Al2SeSCl2 (Pm) by r2SCAN+D3(BJ) => isotropic shear modulus μ (Hill approximation) 14.96 GPa, Hill-averaged Young's modulus 37.80 GPa, ΔE_mix vs. P3m1 AlSCl and P3m1 AlSeCl 2.907 meV per atom, ν_H 0.263
GaTl2LiF6 (P-3m1), neutral F vacancy (VF), periodic cell with 30 atoms by DFT (PBEsol) => total spin magnetic moment of the cell 1 Bohr magnetons, largest atomic spin magnetic moment 0.126 Bohr magnetons